Computed values

In6SbAs2P3 (P31m), (10-10) surface, 19.5 Å slab; HSE; calculated band gap: 1.13 eV
BiSbSTe2, sheet; SCAN; electron affinity: 4.34 eV
Mo4S6SeTe (P3m1), neutral Se interstitial, 36-atom host supercell; PBE+D3(BJ); largest shift of a host atom: 1.487 Å
GeBi2Sb2Te7 (P3m1); rev-vdW-DF2; lattice constant a: 4.346 Å; lattice constant c: 23.83 Å
B1 lead sulfide; LDA; bulk modulus: 65 GPa; vs observed: bulk modulus 59.3 GPa (galena)
Co2PtNi3Si6 (Pm); GGA-PBE; energy of formation: -0.48 eV/atom
GaGe8Si3 (P1), far pair; LAK (remark: doubtful: it includes the strain energy of another functional's geometry); interaction energy of the pair (negative for attraction): -0.065 eV
cubic yttrium oxide (Ia-3); SevenNet-l3i5+D3(BJ) (machine-learned potential); energy of formation: -3.63 eV/atom; vs observed: formation enthalpy -1900 kJ/mol (298 K)
AlGa2B3N3P3 (P-62m); PBEsol+D3(BJ); energy of formation: -0.14 eV/atom
2H-germanium, (10-11) surface, hydrogen-terminated film, 17.1 Å thick; PET-OMAD-S (machine-learned potential); surface energy relative to the bulk and H2 molecules: 0.343 J/m²
3C-SiC (F-43m), neutral He interstitial, 54-atom cell, Si-rich; r2SCAN+rVV10 (remark: doubtful: it includes the strain energy of another functional's geometry); defect formation energy: 3.02 eV
YAlN2 (R-3m), (11-20) surface, 9.6 Å film; revTPSS; electron affinity: 1.77 eV
ZrTiS2Se2 (P-3m1), neutral vacant Ti site, 24-atom host supercell; PBE+D3(BJ); mean outward shift of the defect site's first shell of neighbours: 0.049 Å; largest shift of a host atom: 0.104 Å
Si2CGe (Pmn2_1), (100) surface, 6.9 Å slab; GGA-PBEsol; calculated band gap: 0.34 eV
Mg5Zn3 (Amm2); GGA-PBE; density: 3.447 g/cm³; mean distance to the nearest neighbour: 2.934 Å; lattice constant a: 4.832 Å; lattice constant b: 6.161 Å; lattice constant c: 10.28 Å; mean distance from Zn to its 12 nearest neighbours: 2.996 Å
CGeSi4 (Imm2), (010) surface, 3.6 Å film; GGA-PBEsol; calculated smallest direct gap: 0.258 eV